{"formula": "H-terminated Si(110) except at the reaction site", "case": "reaction Si2H6(g) → Si2H5* + H* (dissociative adsorption) at two bonded surface atoms (bare Si and bare Si), 1.25 nm² supercell", "xc": "transition-state theory on HSE06-D3(BJ)//r2SCAN+rVV10 with a ωB97M-V cluster correction", "remark": "r2SCAN+rVV10 missed its lab check on barriers", "log10(k/s⁻¹) from the adsorbed state at 800 °C": 10.3, "log10(k/s⁻¹) from the adsorbed state at 1000 °C": 10.6}
{"formula": "otherwise hydrogen-covered silicon (001)-(2×1) surface", "case": "reaction GeH3* + H* → GeH2* + H2(g) (elimination from an adsorbed fragment; the group's H leaves with the other site's H) at the two atoms of one dimer (Ge-GeH3 and Ge-H), 2.36 nm² supercell", "xc": "transition-state theory on HSE06-D3(BJ)//r2SCAN+rVV10", "remark": "not checked against measurements; may be too high, as the path was followed without spin", "log10[k(400 °C)/s⁻¹]": -1.9, "log10[k(600 °C)/s⁻¹]": 1.8, "log10[k(800 °C)/s⁻¹]": 4.2, "log10[k(1000 °C)/s⁻¹]": 5.8}
{"formula": "a-SiO2 surface, OH coverage 4.1 nm⁻²", "case": "reaction O-H* + O-HfI3* → (O)2HfI2* + HI (later ligand exchange; following O-H* + HfI4 → O-HfI3* + HI; the grafted Hf is bonded to one O and one OH of the surface), 1.45 nm² supercell", "xc": "transition-state theory on RPBE//r2SCAN+rVV10", "remark": "r2SCAN+rVV10 missed its lab check on barriers; one patch of a glass that a learned potential made; the products lie above the transition state", "log10[k(100 °C)/s⁻¹]": 3.5, "log10[k(200 °C)/s⁻¹]": 5.5, "log10[k(300 °C)/s⁻¹]": 6.9, "log10[k(400 °C)/s⁻¹]": 7.8}